Calculated properties

Within PBEsol (partly with r2SCAN force constants) + T-matrix and Boltzmann transport, As on O's site in alpha-Al2O3 (space group R-3c) (neutral, 1 unpaired electron, 1e20 defects/cm³, 300 K, relaxation-time approximation) (remark: the same calculation in r2SCAN missed its lab check; leaves out scattering by the defect's spin or reorientation) is found to have a phonon frequency (below which 50% of the heat is carried) of 4.1 THz and a phonon mean free path (below which 50% of the heat is carried) of 36 nm.